Computed values

According to DFT (r2SCAN), tetragonal Ru₂CuAl [I4/mmm, tetragonal] (in the Pt₂CuAl lattice) has a mean distance to the nearest neighbour of 2.638 Å and a mean distance from the Ru site to its 12 nearest neighbours of 2.701 Å.
At the DFT (r2SCAN) level, B19 TiPt ([100]–[010] shear strain: +1.12%) shows a mean distance to the nearest neighbour of 2.727 Å, a shortest distance from Ti to its first shell of neighbours of 2.727 Å and a longest distance from Ti to its first shell of neighbours of 3.001 Å.
According to r²SCAN+rVV10, orthorhombic iron metagermanate [Pmma, orthorhombic] (in the CuGeO₃ lattice) has a mean distance to the nearest neighbour of 1.801 Å and a mean distance from the Fe site to its 4 nearest neighbours of 1.985 Å.
According to DFT-PBEsol, Pt3CuAl2 [P3m1] (on the lattice of Ag3CuAl2) has a mean distance to the nearest neighbour of 2.618 Å and a mean distance from the Pt site to its 12 nearest neighbours of 2.810 Å.
At the hybrid DFT (HSE06) level, tetragonal cesium niobate [P4mm, tetragonal] (in the TlNbO₃ lattice) shows a mean distance to the nearest neighbour of 2.072 Å and a mean distance from the Cs site to its 8 nearest neighbours of 2.972 Å.
At the DFT (r2SCAN) level, trigonal InGa₃PSb₃ [P3m1, trigonal] (in the InGa₃PAs₃ lattice) shows a mean distance to the nearest neighbour of 2.448 Å and a mean distance from the Sb site to its 4 nearest neighbours of 2.521 Å.
At the DFT (r2SCAN) level, BaCdAl [I4/mmm] (on the lattice of BaMgAl) shows a mean distance to the nearest neighbour of 3.122 Å and a mean distance from the Cd site to its 4 nearest neighbours of 2.869 Å.
According to DFT (r2SCAN), rhombohedral Li₂MgHgF₆ [R3, rhombohedral] (uniaxially strained by +3% along [0001], zero transverse strain) has a mean distance to the nearest neighbour of 1.966 Å, a shortest distance from Hg to its first shell of neighbours of 2.242 Å and a longest distance from Hg to its first shell of neighbours of 2.404 Å.
According to DFT (r2SCAN), W7Cu [C2/m] (on the lattice of W7Ag) has a mean distance to the nearest neighbour of 2.729 Å and a mean distance from the Cu site to its 14 nearest neighbours of 2.931 Å.
According to r²SCAN+D3(BJ), hexagonal WHfS₄ [P-6m2, hexagonal] (in the WMoS₄ lattice) has a mean distance to the nearest neighbour of 2.432 Å and a mean distance from the Hf site to its 6 nearest neighbours of 2.463 Å.
At the DFT-PBEsol level, orthorhombic Ag₂CdGeSe₂Te₂ [Fmm2, orthorhombic] (in the Ag₂CdSiSe₂Te₂ lattice) shows a mean distance to the nearest neighbour of 2.526 Å and a mean distance from the Ge site to its 4 nearest neighbours of 2.497 Å.
According to hybrid DFT (HSE06), tetragonal silver indium sulfide (uniaxially strained by +2% along [100], zero transverse strain) has a mean distance to the nearest neighbour of 2.516 Å, a shortest distance from S to its first shell of neighbours of 2.486 Å and a longest distance from S to its first shell of neighbours of 2.606 Å.
At the DFT (r2SCAN) level, tetragonal MgCd₄Se₅ [I-4, tetragonal] (in the MgCd₄S₅ lattice) shows a mean distance to the nearest neighbour of 2.495 Å and a mean distance from the Se site to its 4 nearest neighbours of 2.526 Å.
According to DFT (r2SCAN), wurtzite cadmium sulfide ([0001]–[1-100] shear strain: +1.5%) has a mean distance to the nearest neighbour of 2.546 Å, a shortest distance from Cd to its first shell of neighbours of 2.546 Å and a longest distance from Cd to its first shell of neighbours of 2.553 Å.
According to DFT-PBEsol, monoclinic gadolinium oxide [C2/m, monoclinic] (in the In₂O₃ lattice) has a mean distance to the nearest neighbour of 2.161 Å and a mean distance from the Gd site to its first shell of neighbours of 2.247 Å.
At the DFT (r2SCAN) level, hexagonal molybdenum diarsenide [P-6m2, hexagonal] (in the CrAs₂ lattice) shows a mean distance to the nearest neighbour of 2.340 Å and a mean distance from the Mo site to its 6 nearest neighbours of 2.447 Å.